MACE-MPA-0 (machine-learned potential) gives Pd_Cu (site 2 of 5) in SrZrCu₁₀ (space group Pmmm, No. 47) (1 in 20) a substitution energy of -0.9 eV.